DFT (PBEsol) gives Br_F (next to 2 Cu) in triclinic CuHgF₅ (P-1, no. 2) (1 in 20) an avg. dopant–NN distance (2 neighbors) of 2.383 Å and a change in average atomic volume of 3.668 %.
DFT (r2SCAN) gives S_O in double perovskite Sr₂CoNbO₆ (Fm-3m, no. 225) (1 in 24) an avg. dopant–NN distance (2 neighbors) of 2.188 Å and a change in average atomic volume of 3.276 %.
DFT (PBEsol) gives Cd_Co (14-fold site) in cubic tetracobalt nitride (Pm-3m, no. 221) (12.5% Cd) an avg. dopant–NN distance (2 neighbors) of 2.533 Å and a change in average atomic volume of 7.003 %.
DFT (PBEsol) gives S_O (3-fold site) in sodalite-type tetracalcium trialuminate (7.69% S) an avg. dopant–NN distance (2 neighbors) of 2.213 Å and a change in average atomic volume of 3.768 %.
DFT (r2SCAN) predicts that S substituting for O in Ba2IrZnO6 (Fm-3m) (16.7% S) (remark: not the ground state) has an avg. dopant–NN distance (2 neighbors) of 2.363 Å and a change in average atomic volume of 20.22 %.
hybrid DFT (HSE06) predicts that Br_O (site 2 of 4) in monoclinic silicon dioxide (Cc, no. 9) (1 in 24) has an avg. dopant–NN distance (2 neighbors) of 2.457 Å and a change in average atomic volume of 3.372 %.
DFT (r2SCAN) gives Sc_Ca in cubic inverse perovskite Ca₃GeO (1 in 24) (remark: doubtful: a reported test of magnetic order or of stability may not show what is said of it) an avg. dopant–NN distance (2 neighbors) of 2.177 Å.
hybrid DFT (HSE06) predicts that S_O in double perovskite strontium aluminum tantalate (Fm-3m, no. 225) (16.7% S) has an avg. dopant–NN distance (2 neighbors) of 2.546 Å and a change in average atomic volume of 29.64 %.
DFT (r2SCAN) gives P substituting for O in cubic perovskite SrFeO3 (Pm-3m) (1 in 24) an avg. dopant–NN distance (2 neighbors) of 1.581 Å and a change in average atomic volume of 9.458 %.
hybrid DFT (HSE06) gives P_Cu in delafossite LaCuO₂ (1 in 8) an avg. dopant–NN distance (2 neighbors) of 1.618 Å and a change in average atomic volume of -2.111 %.
r2SCAN+rVV10 predicts that Cd_Hg in monoclinic mercury(II) cyanamide (P2₁/c, no. 14) (1 in 8) (remark: doubtful) has an avg. dopant–NN distance (2 neighbors) of 2.224 Å.
DFT (r2SCAN) gives Br_O (site 1 of 2) in monoclinic nickel metaborate (C2/c, no. 15) (12.5% Br) (remark: not the ground state) an avg. dopant–NN distance (2 neighbors) of 2.197 Å and a change in average atomic volume of 38.84 %.